crystal	system	method	remark	result
t-HfO2 (100) slab in vacuum (P42/nmc, 8 cation layers)	indexed with a = 3.6 Å, b = 3.6 Å, c = 5.2 Å, coverage of 1 H2O per 37 Å² on each surface	r2SCAN+rVV10	not checked against measurements; it may have no barrier to the lower form; sensitive to the arrangement of H; only metastable	mean QTAIM charge of the cations in cation plane 1 from the surface with the higher vacuum level 2.62 e; mean QTAIM charge of the cations in cation plane 2 from the surface with the higher vacuum level 2.65 e; mean QTAIM charge of the cations in cation plane 3 from the surface with the higher vacuum level 2.68 e; mean QTAIM charge of the cations in cation plane 4 from the surface with the higher vacuum level 2.67 e; mean QTAIM charge of the cations in cation plane 5 from the surface with the higher vacuum level 2.68 e; mean QTAIM charge of the cations in cation plane 6 from the surface with the higher vacuum level 2.67 e
freestanding (-101)-oriented monoclinic ZrO2 (P21/c) thin film with a thickness of 8 cation layers	double-sided H2O adsorption, 3 per side per 35 Å² cell	r2SCAN+rVV10	not checked against measurements	cation Bader charge averaged over cation layer 1 on both sides (layer 1 = outermost) 2.70 e; cation Bader charge averaged over cation layer 2 on both sides (layer 1 = outermost) 2.67 e; cation Bader charge averaged over cation layer 3 on both sides (layer 1 = outermost) 2.67 e; cation Bader charge averaged over cation layer 4 on both sides (layer 1 = outermost) 2.67 e
a free-standing (011) film of 8 cation layers cut from polar orthorhombic (Pca21) Hf0.5Zr0.5O2	polar axis c, Hf and Zr in alternate planes, at +3% biaxial strain, bare, faces named by its polarization as cut	r2SCAN+rVV10	not checked against measurements; the film left that phase as it relaxed, and what it became depends on the search	mean cation Bader charge QB in cation layer 1 from the positively polarised surface 2.61 e; mean cation Bader charge QB in cation layer 2 from the positively polarised surface 2.63 e; mean cation Bader charge QB in cation layer 3 from the positively polarised surface 2.65 e; mean cation Bader charge QB in cation layer 4 from the positively polarised surface 2.65 e; mean cation Bader charge QB in cation layer 5 from the positively polarised surface 2.65 e; mean cation Bader charge QB in cation layer 6 from the positively polarised surface 2.65 e